Calculated properties

Within DFT (PBEsol), NbInPb (Cmcm) is found to have a density of states within about 0.2 eV of the Fermi level of 0.404 states/eV per atom, a shear modulus (Hill average) of 51.64 GPa, a Young's modulus (Hill average) of 132.6 GPa, a Poisson's ratio (Hill average) of 0.283, a longitudinal speed of sound in a polycrystal of 3.996 km/s and a transverse speed of sound in a polycrystal of 2.197 km/s.
Hf₄RhAu (P4/mmm) was studied in DFT-LDA, where its density of states within about 0.2 eV of the Fermi level equals 0.527 states/eV per atom.